1. rhombohedral ordered In₀.₇₅Ga₀.₂₅Se₀.₁₂₅S₀.₈₇₅ (space group R3m): r2SCAN+rVV10 enthalpy of formation -0.69 eV per atom
2. orthorhombic CoFe₂S₃ (space group Imm2): DFT-r2SCAN shear modulus of elasticity 24 GPa, Young's modulus of elasticity 64 GPa
3. monoclinic NiGeO₃ (space group P2₁/c), compare: mixture: RPBE against the same mixture relaxed again RPBE energy relative to the mixture of competing phases -2 meV atom⁻¹
4. monoclinic TlPO₃ (thallium metaphosphate) (space group P2₁/c): DFT-r2SCAN net magnetic moment μ 0.00 μB per atom
5. cubic Ca₂FePdH₆ (space group Fm3̄m), temperature: 600, bands: hse06, doping: 21: r2SCAN's bands fitted to HSE06's (with spin-orbit coupling) HSE06+SOC band gap of the bands used (negative for band overlap) 1.49 eV
6. orthorhombic TiTaO₄ (space group F222): r2SCAN+U calculated band gap E_g 0.00 eV
7. monoclinic CrCoGa₂ (space group P2₁/c): DFT-r2SCAN bulk elastic modulus 115 GPa
8. normal spinel ZFO (311) surface: r2SCAN+U (remark: may be polar) γ_surf 1.39 J m⁻²
9. Ti2NbB6 (space group P6/mmm): DFT-r2SCAN enthalpy of formation -1.00 eV per atom
10. L12 PdCu3 (space group Pm-3m), (111) surface: DFT-r2SCAN γ_surf 1.51 J m⁻²
11. rhombohedral BaIrF₆ (barium hexafluoroiridate(IV)) (space group R3̄): DFT-r2SCAN bulk elastic modulus 43 GPa
12. Hg5Al2Te8 (space group I-4m2): DFT-r2SCAN enthalpy of formation -0.33 eV per atom
13. rhombohedral ordered GeTe₀.₇₅Se₀.₂₅ (space group R3m): r2SCAN+rVV10 bulk elastic modulus 37 GPa
14. trigonal V₂Si₂O₇ (space group P3̄1m): r2SCAN+U calculated band gap E_g 1.79 eV
15. rhombohedral Zr₈Tc (123̄2) surface (space group R3̄): DFT-r2SCAN γ_surf 1.70 J m⁻²
16. W5Ir2B14 (space group Pmmn): DFT-r2SCAN net magnetic moment μ 0.00 μB per atom
17. monoclinic BaAl₄SnTe₈ (space group C2): DFT-r2SCAN V/N 34.8 Å³ per atom
18. orthorhombic Cd₂ZnBe₇Te₁₀ (space group Pmm2): r2SCAN+rVV10 bulk elastic modulus 56 GPa
19. rhombohedral PbZrMoO₆ (space group R3m): a fit to the RPA's screening (on r2SCAN's bands) screening wave vector 1.33 Å⁻¹
20. orthorhombic ordered InAs₀.₅P₀.₅ (space group Pna2₁): DFT-HSE06 enthalpy of formation -0.33 eV per atom
21. B2 IrAl (210) surface (space group Pm3̄m): DFT-r2SCAN γ_surf 2.38 J m⁻²
22. tetragonal HgNbO₃ (space group P4₁2₁2): DFT-r2SCAN shear modulus of elasticity 51.1 GPa, Young's modulus of elasticity 131 GPa
23. rhombohedral BPH₆ (31̄2̄1) surface (space group R3): r2SCAN+rVV10 γ_surf 0.21 J m⁻²
24. cubic LiBeP (space group F4̄3m), bands: hse06, direction: fastest, kelvin: 300, field: 100, length: 50, screening: 0.054: ensemble Monte Carlo (on r2SCAN's valleys corrected by HSE06, with an input set by hand) (remark: with an input chosen by hand) Monte Carlo electron mobility along the field 660 cm²/(V s)